* Mo$_2$SeTe$_3$ (P3m1), -1.6% strain applied along the [0001] axis: PBE0 computed VBM–CBM gap 1.58 eV